SiH2I adsorbed on Si-terminated CoSi2(111) precovered with 4.0 (Cp) per nm², 1.49 nm² cell
functional: rev-vdW-DF2
remark: the layer has a lower arrangement that the search missed
closest Si(ads)–Co(surf) contact: 2.30 Å
shortest adsorbate-surface Si-Si bond length: 2.65 Å
longest Si-H bond length in the adsorbate: 1.50 Å
Si–I bond length in the adsorbate: 2.63 Å